{"formula": "H-covered Si(111)", "case": "reaction Ga(CH3)3(g) + H* → Ga(CH3)2* + CH4(g) (exchange with a surface group; the two bonds swap partners) at a surface Si atom, 1.15 nm² cell", "xc": "ωB97M-V//r2SCAN+rVV10", "remark": "not checked against measurements", "adsorption energy before reaction (negative if bound) [eV]": -0.40, "reaction energy (from the separated reactants to the separated products) [eV]": -0.88, "reaction energy (from the separated reactants to the adsorbed products, before desorption) [eV]": -1.05, "desorption energy of the gaseous product [eV]": 0.17}
{"formula": "surface Co(CH2CHCH2)(CO)3 splitting into Co(CH2CHCH2)(CO)2 and CO, all adsorbed, on Co/Si-terminated CoSi(100) precovered with 5.1 I per nm²", "case": "cell cross-section 1.56 nm^2", "xc": "RPBE//rev-vdW-DF2", "energy of the transition state relative to the gas-phase reactant [eV]": 3.78}
{"formula": "Si–O bond cleavage in the low-k organosilicate cluster model Si(CH3)2(OH)–OSi(OH)3 by OH⁻ with N(CH3)4⁺ in aqueous solution", "case": "3 additional explicit water molecules, 1 M preassociated etchant, associative pathway", "xc": "ωB97M-V/SMD//B3LYP-D4", "remark": "this method missed its lab check; the change with temperature is unreliable", "Gibbs energy barrier at 80 °C (largest rise from the reactants or any minimum reached first) [kJ/mol]": 84.2, "log10 of the Eyring rate per bond in s⁻¹ (80 °C, 1 mol/L of preassociated etchant)": 0.4}
{"formula": "a-In–Ga–Zn–O with cation ratio In:Ga:Zn = 3:1:2", "case": "O atom (bonded to 1 Ga and 3 Zn; 3.72 Å from the defect) at an O vacancy holding one H (charge -1; as H on metal; the missing O was bonded to 3 In; nearest metals In at 1.9 Å, In at 2.2 Å, In at 2.2 Å, Zn at 3.5 Å and Zn at 3.5 Å)", "xc": "LAK on r2SCAN geometries", "remark": "such values missed their lab check; a learned potential made the glass; it may ionize in a larger cell; metals trap two of the electrons, and in HSE06 such forms are almost never as stable as charge +1; includes a lasting rearrangement of the glass", "quadrupole coupling C_Q of ¹⁷O [MHz]": 3.69}
{"formula": "zincblende InP", "case": "O–N defect pair (O(P)–N(P)), charge -1, C1 but nearly Cs symmetry, atom: the defect's N, with 4 In as neighbours", "xc": "DFT (r2SCAN)", "single-atom (Einstein) wavenumber (stiffest axis, with all other atoms held) [cm-1]": 470, "single-atom (Einstein) wavenumber (middle axis, with all other atoms held) [cm-1]": 451, "single-atom (Einstein) wavenumber (softest axis, with all other atoms held) [cm-1]": 347}
{"formula": "fluorinated ZnO(10-10) in the wurtzite structure, 11.9×10¹⁴ F/cm²", "case": "ligand transfer F* + WCl6 → Cl* + WFCl5, which hands Cl to a top Zn atom (originally bonded to 4 F and 1 O), 1.34 nm^2 surface supercell", "xc": "HSE06-D3(BJ)//r2SCAN+rVV10", "remark": "not checked against measurements; the surface is metastable, as it has a lower form", "adsorption energy before reaction (negative if bound) [eV]": -0.69, "reaction energy (from the separated reactants to the separated products) [eV]": -0.77, "reaction energy (from the separated reactants to the adsorbed products, before desorption) [eV]": -0.95, "desorption energy of the gaseous product [eV]": 0.18}
{"formula": "zircon-type HfSiO4", "case": "Ni interstitial, at the chemical-potential limit giving the lowest formation energy, Δμ(Ni) = 0 eV (elemental reference)", "xc": "r2SCAN with HSE06 band edges", "remark": "a lower state may be missing; an unsure finite-size correction; not checked against measurements", "formation energy with Fermi level at valence band top (charge +3) [eV]": -4.11, "formation energy with Fermi level at valence band top (charge -4) [eV]": 29.69}
{"formula": "gaseous BrF2", "case": "name: bromine difluoride", "xc": "binary-encounter-Bethe (BEB) theory on Hartree-Fock orbitals with an ωB97M-V threshold", "remark": "this method missed its lab check", "peak total electron-impact ionization cross section [Å²]": 5.16}
{"formula": "wurtzite AlN", "case": "H–Hf defect pair (H(i)–Hf(Al)), global-minimum configuration found for each charge state", "xc": "hybrid DFT (HSE06)", "remark": "the pair may not be bound; not checked against measurements", "transition level above the valence band top at a hydrostatic volume change of -1.5% (+2/0) [eV]": 2.389, "transition level above the valence band top at a hydrostatic volume change of +1.5% (+2/0) [eV]": 2.373, "transition level above the valence band top at -2% biaxial strain in the (001) plane (+2/0) [eV]": 2.527, "transition level above the valence band top at +2% biaxial strain in the (001) plane (+2/0) [eV]": 2.227, "transition level above the valence band top at -1% strain under uniaxial stress along [100] in the most favourable orientation (+2/0) [eV]": 2.404, "transition level above the valence band top at +1% strain under uniaxial stress along [100] in the most favourable orientation (+2/0) [eV]": 2.349}
{"formula": "amorphous In-Zn oxide (In:Zn = 2:1)", "case": "O atom (bonded to 4 In and 1 Zn; to 3 In and 1 Zn without the defect; 3.01 Å from the defect) at an O vacancy holding one H (charge +1; as H on metal; the missing O was bonded to 2 In and 1 Zn; nearest metals Zn at 1.8 Å, In at 2.1 Å, In at 2.6 Å, In at 3.7 Å and Zn at 3.8 Å)", "xc": "DFT (r2SCAN)", "remark": "not checked against measurements; a learned potential made the glass; includes a lasting rearrangement of the glass; without the cell's charged background, about 0.2 eV higher per unit of positive charge; with the core hole its sign may differ", "initial-state O 1s binding-energy shift (relative to its element's mean in the defect-free film) [eV]": 0.12, "initial-state O 1s binding-energy shift (relative to the same atom without the defect) [eV]": 0.26}
{"formula": "α-quartz GeO2", "sg": "P3121", "case": "Ce-on-Ge substitution", "xc": "DD-RSH-CAM", "remark": "less sure for a partly filled d or f shell; the carriers may be the host's own; a charge may not be stable; the host's gap may be too wide; not checked against measurements", "transition level above valence band (+2/+1) [eV]": 1.60, "transition level below conduction band (+2/+1) [eV]": 6.78}
{"formula": "amorphous InGaO_x (In/Ga = 1/5)", "case": "O atom (bonded to 3 In and 1 Ga; 2.79 Å from the defect) at an O vacancy holding two H (charge 0; as two H on metals; the missing O was bonded to 1 In and 2 Ga; nearest metals Ga at 2.0 Å, In at 2.0 Å, Ga at 2.4 Å, Ga at 3.0 Å and Ga at 3.2 Å)", "xc": "DFT (r2SCAN)", "remark": "such values missed their lab check; a learned potential made the glass", "quadrupole coupling C_Q of ¹⁷O [MHz]": 3.30, "field-gradient asymmetry η": 0.57}